First-principles data

Formula; Space group; Method; Calculated band gap [eV]
Na5SiP3; P21/c, #14; DFT-HSE06; 2.03
SrLaZnRuO6; Pc, #7; DFT-HSE06; 2.61
Rb3Ca2Cl7; I4/mmm, #139; DFT-HSE06; 6.25
LiAuS; Fddd, #70; DFT-HSE06; 2.22
perovskite Ti3AlC; -; DFT-r2SCAN; 0.00
KSbTeO6; Imma, #74; DFT-r2SCAN; 1.86
LiCaBi; F-43m, #216; DFT-HSE06; 1.94
Ca3Al3N5; P-1, #2; GW (G0W0@HSE06); 4.52